Simulation summary

crystal & case & theory & remark & b(⁹¹Zr) (axial hf coupling, A∥ = a + 2b) [MHz] \\
\hline
monoclinic ZrO2 & nearest-neighbor La_Zr–Va_O pair, charge -2, spin 1/2, on the O site with 3 Zr at a mean 2.09 Å, about C1 symmetry, nucleus: Zr with 6 O at 2.05 to 2.35 Å, 3.31 Å from the atom with the most spin & PBEsol on HSE06 geometries & hardly checked against measurements for such a metal; the orbital term is left out, and may be large; the isotropic part lacks core polarization & 2.60 \\